DFT results

[DFT-HSE06] hexagonal Ag3Cu (P-6m2, No. 187), point defect Ni_Cu, 1 of 9 replaced (remark: doubtful): substitution energy = 0.4 eV
[DFT-PBEsol] tetragonal Sr2PtPd3Ga4 (P-4m2, No. 115), point defect V_Pd× (4-fold site), supercell size: 30 atoms, reference: pure elements: formation energy = 1.1 eV